Simulation summary

PBEsol on HSE06 geometries run on 4H-SiC (P63mc), interstitial C next to interstitial F, 4H polytype, charge -2, spin 1/2, about Cs symmetry, nucleus: Si with 5 C at 1.90 to 1.93 Å, 1.93 Å from the atom with the most spin finished: ∫(ρ↑ − ρ↓) dV over the atom's Voronoi cell = 0.063 electrons
optB88-vdW//r2SCAN+rVV10 run on clean Mo(110), reaction MoO2Cl2 → MoOCl* + O* + Cl* (in which further bonds part too), 1.12 nm² cell (remark: not checked against measurements; other bonds change too) finished: reaction energy from the separated reactants to the adsorbed products = -5.51 eV
rev-vdW-DF2 run on CH2CH adsorbed on Si-terminated ZrSi2(021) (axes c < a < b) (remark: this method missed its lab check) finished: formation energy (reference species: CH₄(g), H₂(g)) = 1.34 eV
rev-vdW-DF2//r2SCAN+rVV10 run on ZnMe2 adsorbed on bare bixbyite In2O3(111), coverage 0.56 per nm², intact (remark: not checked against measurements; at best metastable, as a reacted form is lower in r2SCAN+rVV10) finished: energy of adsorption, negative when adsorption is favorable = -0.79 eV
r²SCAN run on wurtzite Al₀.₇₅Sc₀.₂₅N alloyed with Y at 8.33% of the cation sites, (0001) film at -1% biaxial strain, one quasi-random Al32Sc12Y4N48 cell (remark: not checked against measurements) finished: static dielectric tensor component ε_11 = ε_22 at constant strain (3 ∥ c) = 9.64, κ_33 (static, fixed strain) = 12.71
rev-vdW-DF2 run on NH* + * → H* + N* on Si-terminated NiSi₂(111), with * a surface site (remark: this method missed its lab check) finished: forward activation barrier from the adsorbed reactant = 1.23 eV
transition-state theory on rev-vdW-DF2//r2SCAN+rVV10 run on amorphous SiO₂ surface with an OH density of 4.1 nm⁻², H2O adsorbed on a full inhibitor layer of methanesulfonic acid (bound by MeSO3H + OH* → CH3SO3* + H2O; 3.4 per nm²), 1.45 nm² cell, gas at 10 Pa (remark: r2SCAN+rVV10 missed its lab check on layers' densities and losses; one patch of a glass that a learned potential made; the slab has a lower form) finished: log10 of the fractional coverage of physisorbed or chemisorbed intact molecules in equilibrium with the gas at 250 °C, not counting reactions = -6.4
r²SCAN run on monoclinic HfO2 (P21/c), Al on Hf's site, net spin 2 μB at charge +1 and 1 μB at charge 0 (remark: the same atoms are lower as another defect; one charge would lose its carrier to a band; the host also self-traps holes; from an extrapolated curve; such barriers missed their lab check, and real ones can be far lower) finished: ΔE_b for hole capture, q = 0 (classical, from potential energy curves along the configuration coordinate) = 0.18 eV, nonradiative hole capture barrier in the Marcus approximation, charge state 0 before capture = 0.18 eV
r2SCAN+rVV10 run on polar orthorhombic (Pca21) HfO2 with Te on 6.25% of the cation sites, stress-free, one quasi-random Hf30Te2O64 cell, single domain, axis 1 the long one and 3 along the polarization as counted from fluorite (remark: not checked against measurements) finished: piezoelectric tensor component d33 = -1.2 pm/V, piezoelectric tensor component d31 = -3.1 pm/V, piezoelectric tensor component d32 = -1.5 pm/V, piezoelectric tensor component d15 = -2.6 pm/V, piezoelectric tensor component d24 = 6.4 pm/V, film piezoelectric modulus d33,f under substrate clamping, along c = -2.69 pm/V
r2SCAN on r2SCAN+rVV10 geometries run on clean Cu(111), reacted H2 (split into 2 × H (on Cu)), coverage 1.14 per nm² (remark: other products may be lower) finished: Φ (with adsorbate) = 4.82 eV
scalar-relativistic LDA run on free pair of neutral niobium and molybdenum atoms, lowest electronic state found, head-on collision, by centre-of-mass energy (remark: not checked against measurements) finished: r_min(E = 1000 eV) = 0.664 Å, r_min(E = 3000 eV) = 0.4723 Å
LC-ωPBE-D3(BJ)/SMD//B3LYP-D4 run on Si–O bond cleavage in Si(OH)₃-OHf(OH)₃ (hafnium silicate cluster model) by HF in aqueous solution, 3 further explicit waters, etchant at 1 mol/L, an alternative to the lowest path found, associative path (remark: this method missed its lab check; the metal has fewer neighbors than in many solids, so may react far more easily than its film; the metal may hold too few waters; forms with a further bridge, which can be much lower, were left out) finished: activation free energy at 25 °C (largest rise from the reactants or any earlier minimum) = 68.5 kJ mol⁻¹
DD-PBE0 on HSE06 geometries run on zinc-blende SiGe (F-43m), vacancy of Ge next to a vacancy of Si, an ordered alloy, charge -3, spin 1/2, about C1 symmetry (remark: sensitive to the k-mesh) finished: total net spin on germanium atoms = 0.59 electrons, total net spin on silicon atoms = 0.41 electrons
r2SCAN+rVV10 run on clean W(110), reaction BuNH2 → C4H10N* + H* (by N-H scission; BuNH2 = butylamine), 1.13 nm² cell finished: partial charge of the reacting W atom at the transition state from Bader analysis = 0.40 e, partial charge of the reacting N atom at the transition state from Bader analysis = -1.13 e, partial charge of the reacting H atom at the transition state from Bader analysis = -0.04 e
HSE06 run on silicon, nearest-neighbor Cᵢ–Sb_Si pair, charge 0, spin 1/2, about Cs symmetry, nucleus: Si with 1 C at 1.80 Å and 3 Si at 2.33 to 2.41 Å, 3.08 Å from the atom with the most spin finished: ∫(ρ↑ − ρ↓) dV over the atom's Voronoi cell = 0.015 electrons, integrated s spin density inside the atomic PAW sphere = 0.006 electrons, p-orbital spin population in the atom's PAW sphere = 0.005 electrons, atomic d spin population ρ_d (PAW sphere) = 0.001 electrons
PBE0-D3(BJ) run on gas-phase reaction Si(nPr)(OMe)3 + HF → SiF(OMe)3 + C3H8 (remark: not checked against measurements; the barrier from the reactants' complex may be much higher) finished: single-step enthalpy barrier at 298 K from separated reactants = 125.6 kJ mol⁻¹, ΔS‡ (298 K, 1 bar), one step, relative to separated reactants = -161 J/(mol K)